HSEsol gives C6H3Cl3 (C2/c) (pressurized to 3 GPa) a calculated smallest valence-to-conduction band gap at the same k-point of 4.243 eV and a hole eff. mass (directional harmonic avg.) of 1.409 m₀. hybrid DFT (HSE06) predicts that PtZnPb2O6 (R3) (on the lattice of PtNiPb2O6) has a calculated smallest valence-to-conduction band gap at the same k-point of 1.518 eV. HSE06+D3 gives Si2H2Cl4 (P21/c) (pressurized to 2 GPa) a calculated smallest valence-to-conduction band gap at the same k-point of 5.830 eV. DFT (PBEsol) predicts that In2W3O12 (Pbcn) (+1.5% biaxial strain in the (001) plane) has a calculated smallest valence-to-conduction band gap at the same k-point of 4.417 eV. r2SCAN-L gives Mg5Zn2Se3Te4 (R3m) a calculated smallest valence-to-conduction band gap at the same k-point of 1.825 eV. mTASK gives ordered In0.125Ga0.875Te0.375Se0.625 (P3m1) ((0001) in-plane biaxial strain of -1.5%) a calculated smallest valence-to-conduction band gap at the same k-point of 1.272 eV. rVV10 gives C7H4NiO2S7 (C2/c) (pressurized to 4 GPa) a calculated smallest valence-to-conduction band gap at the same k-point of 0.403 eV. DFT (r2SCAN) gives MgZn6S6Se (R3m) ((0001) in-plane biaxial strain of +2%) a calculated smallest valence-to-conduction band gap at the same k-point of 2.166 eV. hybrid DFT (HSE06) predicts that Cu3TeS3F (R3m) has a calculated smallest valence-to-conduction band gap at the same k-point of 1.968 eV and a hole eff. mass (directional harmonic avg.) of 0.681 m₀. DD-RSH-CAM gives HgInTeI (P3m1) (+1.6% biaxial strain parallel to (0001), zero out-of-plane strain) a calculated smallest valence-to-conduction band gap at the same k-point of 1.504 eV. DSH predicts that Cs2ScI5 (P4/mmm) (ε_[001] = +1.5%, uniaxial) has a calculated smallest valence-to-conduction band gap at the same k-point of 4.729 eV. DFT (LDA) gives Sn3Br2I4 (P-3m1) (pressurized to 2 GPa) a calculated smallest valence-to-conduction band gap at the same k-point of 1.315 eV.